Calculated properties

amorphous InGaZnO4 of low density (5.24 g/cm³), O atom (bonded to 2 In and 2 Zn; 3.58 Å from the defect) at interstitial H (charge +1; as a hydroxyl; nearest metals Ga at 2.5 Å, Zn at 2.5 Å, Zn at 2.9 Å, In at 3.1 Å and In at 3.4 Å) by LAK on r²SCAN geometries (remark: such values missed their lab check; a learned potential made the glass) => NQCC C_Q for ¹⁷O 1.76 MHz